Computed values

crystal  space group  system  theory  distance from the Sn atom to its nearest neighbour, Ge (charge -1) [Å]  displacement of the Sn atom from the lattice site (charge -1) [Å]  distance from the Sn atom to its nearest neighbour, Ge (charge -2) [Å]  displacement of the Sn atom from the lattice site (charge -2) [Å]
Ge4Se3S  P-1  Sn on Se's site, an ordered alloy, on the 2i site with 3 Ge neighbours at a mean 2.57 Å  HSE06  2.69  0.13  2.67  0.07